Calculations on CoNiGeSi$_{3}$ [R3m, no. 160] with LDA (remark: doubtful: it includes the strain energy of another functional's geometry) yield a formation enthalpy of -0.44 eV/atom. Calculations on MgTiVO$_{4}$ [Cm, no. 8] with WC (remark: not the ground state; doubtful: it includes the strain energy of another functional's geometry) yield a formation enthalpy of -2.80 eV/atom.